DFT results

LAK on r²SCAN geometries run on amorphous Ga-Zn oxide (Ga:Zn = 1:1), Zn atom (bonded to 4 O at 1.94 to 2.02 Å) (the lower in coupling of 2 such), defect-free, quenched sample 5 (remark: such values missed their lab check; a learned potential made the glass) finished: ⁶⁷Zn quadrupole coupling constant (C_Q) = 16.5 MHz
r²SCAN on HSE06 geometries run on 4H-carborundum (P63mc, no. 186), gallium-oxygen pair (Ga_Si–O_C), 4H polytype, charge 0, spin 1/2, on the hexagonal site of Si and the quasi-cubic site of C, about C1 symmetry, nucleus: C with 4 Si at 1.88 to 1.89 Å, 4.58 Å from the atom with the most spin finished: Voronoi atomic spin population ρ = 0.018 electrons
GGA-PBEsol run on adsorbed silver cluster of 5 atoms on single-layer MoSe2, most stable configuration found, no reaction with the surface (remark: the same calculation in r2SCAN+rVV10 missed its lab check) finished: cluster binding energy per atom vs. separated adatoms on the surface (positive = bound) = 0.95 eV, dissociation energy for loss of one atom as an isolated adatom = 1.28 eV, formation energy per atom relative to the bulk metal = 1.32 eV, Eb = (E_slab + n E_atom − E_cluster/slab)/n = 1.77 eV, fragmentation energy into adsorbed clusters of 3 and 2 atoms = 1.53 eV
HSE run on cubic diamond (carbon), magnesium–vacancy pair (Mg_C–V_C), charge -1, spin 3/2, about C2h symmetry, nucleus: C with 4 C at 1.49 to 1.55 Å, 1.49 Å from the atom with the most spin, mean of 4 alike (remark: the ground state is unsure) finished: A(¹³C) principal value (smallest in magnitude) = -4.52 MHz, ¹³C hyperfine principal value A2 (intermediate in magnitude) = -5.61 MHz, ¹³C hyperfine tensor eigenvalue with the largest absolute value = -5.87 MHz, core-polarization correction to the ¹³C Fermi-contact hyperfine coupling = 0.54 MHz
HSE run on alpha-quartz germanium oxide, magnesium dopant on a germanium site (Mg_Ge), minimum-energy configuration at every charge state (remark: a doubtful state; not checked against measurements) finished: formation energy change ΔE_form of the defect in charge state 0 for a -1.5% hydrostatic change in cell volume = -22 meV, formation energy change ΔE_form of the defect in charge state 0 for a +1.5% hydrostatic change in cell volume = 23 meV, E_form(ε_biax = -2%) − E_form(ε_biax = 0), (001) plane, q = 0 = -138 meV, E_form(ε_biax = +2%) − E_form(ε_biax = 0), (001) plane, q = 0 = 143 meV, ΔE_form (-1% strain, uniaxial stress ∥ [100], q = 0, most stable orientation) = -122 meV, ΔE_form (+1% strain, uniaxial stress ∥ [100], q = 0, most stable orientation) = -57 meV
HSE run on α-gallium(III) nitride, boron dopant on a gallium site (B_Ga) finished: r_min(B–N), charge state q = +1 = 1.52 Å, displacement of B from the lattice site in charge state +1 = 0.50 Å
HISS + one-dimensional multiphonon theory with HSE06 coupling run on alpha-aluminium oxide, cobalt dopant on an aluminum site (Co_Al), M_tot = 1 μ_B at q = +1, M_tot = 0 μ_B at q = 0 (remark: such values missed their lab check badly, and real capture can be far faster) finished: direct multiphonon-emission cross section for valence-band hole capture at 300 K, q = 0 = 9.6e-16 cm²
ωB97M-V/SMD//B3LYP-D4 with no outer waters run on [WF4(H2O)2] in aqueous solution, spin-1 octahedral complex finished: IAO charge on W = 1.93 e, average F ligand charge (IAO) = -0.60 e, average IAO charge per water ligand = 0.23 e, net atomic charge of the most positive H from IAO population analysis = 0.452 e, W spin population = 1.80
HSE run on periclase (magnesia), scandium-vacancy pair (Sc_Mg–V_O), charge 0, spin 1/2, about C2v symmetry, nucleus: Mg with 5 O at 2.07 to 2.14 Å, 2.93 Å from the atom with the most spin, mean of 2 alike (remark: the isotropic part lacks core polarization) finished: principal value of A(²⁵Mg) with the lowest magnitude = -19.2 MHz, intermediate-magnitude principal value of the ²⁵Mg hyperfine tensor = -19.2 MHz, largest-magnitude principal value of the ²⁵Mg hyperfine tensor = -23.6 MHz
r²SCAN ΔSCF on r²SCAN+rVV10 geometries run on Ir(111) with a quarter monolayer of O adsorbed at fcc hollows in a (2×2) pattern, O atom (bonded to H and C; donating an H bond to O) of intact adsorbed EtCOOH, adsorbed at an areal density of 0.98/nm² (remark: its lab check passed, but had no case like this; at best metastable, as a reacted form is lower) finished: O 1s core-level binding energy (CLBE, Fermi-level reference, aligned to one measured peak) = 533.15 eV
GGA-PBEsol run on cubic nickel monoaluminide (Pm-3m, no. 221), atomic C adsorbate on the (110)-oriented surface, bulk-terminated (5 4 -1) vicinal surface with [1-11] steps and 10.5 Å wide terraces, C in a step site with 9.9 Å of step per C, coordinated to 1 Ni of the step edge, 1 Ni of the terrace, 1 Al of the step edge and 1 Al of the terrace (remark: not checked against measurements) finished: relative energy ΔE with respect to the most favorable terrace site = 0.12 eV
RPBE//rev-vdW-DF2 run on the reaction SiCl3I* → SiCl3* + I* on Mo/Si-terminated tetragonal MoSi2(110) finished: activation energy from the adsorbed reactant = 0.28 eV, transition-state energy relative to the gas-phase reactant = -0.48 eV
r²SCAN with a full core hole run on amorphous In-Ga-Zn-O (In:Ga:Zn = 1:4:1), O atom (of a hydroxyl; neighbours Ga at 2.08 Å (which has 5 O), In at 2.18 Å (5 O), In at 2.38 Å (6 O); H at 0.989 Å; 0.99 Å from the defect) at interstitial H (charge +1; as a hydroxyl; nearest metals Ga at 2.4 Å, Zn at 2.5 Å, In at 2.6 Å, In at 2.8 Å and Zn at 3.4 Å), spectrum broadened by 1 eV, photon energies calibrated using the experimental ZnO peak (remark: not checked against measurements; a learned potential made the glass) finished: cross section at the 1st of 3 maxima in the O K-edge NEXAFS spectrum = 1.31 Mb, O K-edge XANES peak height (absolute cross section, 2nd of 3 peaks) = 1.09 Mb, σ_peak (O K-edge XAS, peak 3 of 3) = 1.05 Mb
RPBE run on 2H-tungsten(IV) selenide, rhenium-hydrogen pair (Re_W–H_i), 2H polytype, at the measured lattice, charge +1, C2v symmetry, local vibrational mode: the 2nd highest of 3 finished: vibrational wavenumber in the harmonic approximation using a cell with 72 sites and a single k point = 1035 cm^-1
r²SCAN ΔSCF on r²SCAN+rVV10 geometries run on clean (100) surface of germanium with p(2×2) ordering of buckled dimers, surface Ge atom (bonded to 3 Ge, and to W of the adsorbate; 0.4 Å below the adsorbate-free surface's top heavy atom; one of 2 alike) beside the adsorbed product of the step WF5* → WF4* + F* (earlier: WF6 dissociates at its bond to F), adsorbed at an areal density of 0.78/nm² (remark: its lab check passed, but had no case like this; a 3p hole stands in for the 3d one; the product may have lower forms; less sure, as electrons probably drifted into a level that the hole pulls down) finished: EB(Ge 3d5/2) (adsorbate-free surface E_vac = 0, calibrated to one experimental line) = 33.54 eV, ΔBE(Ge 3d5/2) vs. the substrate peak = -0.26 eV, relaxation contribution to the Ge 3d5/2 chemical shift with respect to the substrate peak = -0.02 eV
r²SCAN run on Si (Fd-3m), cleavage on the (310) plane, with a stepped cut in a cell of 10.18 × 10.18 Å at 115° (remark: not checked against measurements) finished: Griffith work of fracture after relaxation (both fracture surfaces together, lowest-energy structure identified by r2SCAN) = 3.30 J m-2